polar orthorhombic (Pca21) ZrO2 with Sr on 6.25% of the cation sites and compensating vacancies on 3.12% of the O sites, (001) film, -2% epitaxial strain, one Zr30Sr2O62 SQS supercell
functional: DFT (PBEsol)
remark: not checked against measurements
average clamped static dielectric constant: 25.3
out-of-plane static relative permittivity of the film, strain-clamped: 29.2
orientationally averaged ε∞: 5.38
ε11^S (static, a = long axis): 21.7
clamped static relative permittivity along b: 24.9
static relative permittivity εr along the polar c-axis at constant strain: 29.2

bare Mo(110), reaction [O]* + Mo(CO)6 → [O]Mo(CO)5* + CO at a full inhibitor layer of CF3COOH (bound by CF3COOH → C2OF3* + O* + ½ H2; 3.9 per nm²), less one molecule per cell,, 1.54 nm² cell
functional: optB88-vdW//r²SCAN+rVV10
remark: not checked against measurements
ΔE, separated reactants → adsorbed products: 0.08 eV
overall reaction energy, separated reactants to separated products: 0.68 eV

a 4-atom Ir cluster on Cu(100), unreacted with the surface
functional: RPBE
remark: the same calculation in r2SCAN+rVV10 missed its lab check; a larger cell may hold a lower, longer shape
energy of the heaped or upright form less the flat-lying form: 1.23 eV

clean Ru(0001), HfI4 adsorbed on a full inhibitor layer of acetylacetone (enol) (bound by Hacac → C5H7O2* + ½ H2; 2.5 per nm²), less one molecule per cell,, in-plane cell area 1.57 nm²
functional: r²SCAN+rVV10
closest I···Ru contact, I of the molecule to Ru of the surface: 2.67 angstrom
nearest-neighbour distance from the molecule's Hf to inhibitor O: 2.06 angstrom
z-position of the precursor Hf relative to the top heavy atom of the undisturbed layer: 1.3 angstrom
net Bader charge of the adsorbed molecule: 0.18 e

fluorine incorporated in place of oxygen in the amorphous InGaZnO4 network, where the host O had bonds of 1.96 Å to Zn and 2.03 and 2.08 Å to In, Fermi level at the bottom of the conduction band, with respect to 1/2 F2 and 1/2 O2
functional: DD-PBE0
remark: a learned potential made the glass; not checked against measurements; one site in one model
E^f (q = +1): -0.31 eV

interstitial S in the subsurface of Ni/Si-terminated NiSi(111), axes b < a < c, 1.3 S atoms/nm², most stable site up to 2.15 Å deep
functional: rev-vdW-DF2
remark: a whole plane shifted sideways, so it may depend on the slab's size; metastable, as a structure with a displaced host atom lies over 1 eV lower
vertical position of S above the clean surface's outermost atoms: -2.15 angstrom
nearest S–Si separation: 2.10 angstrom
nearest S–Ni separation: 2.10 angstrom
QTAIM charge of S: -0.97 e

Os (P63/mmc), free-standing 0.22 nm thick (0001) film, 1 atomic layer
functional: RPBE on rescaled r²SCAN geometries
remark: not checked against measurements; the relaxation wasn't fully converged
energy per atom relative to the bulk crystal at 0 K: 2.683 eV/atom
(E − E_bulk)/A at 0 K (A the nominal surface area): 3.25 J/m2

the gas-phase dissociation MoO2Cl2(OMe2) → MoO2Cl(OMe2) + Cl
functional: B2GP-PLYP-D3(BJ)//ωB97X-D3(BJ)
remark: not checked against measurements
BDE at 0 K: 3.73 eV